Formula	Symmetry	Case	Functional	Electronic density of states near the Fermi level (within about 0.4 eV) [states/eV per atom]
zirconium tungsten selenide ZrWSe4	R3m, #160	1/1 SL	r²SCAN	0.262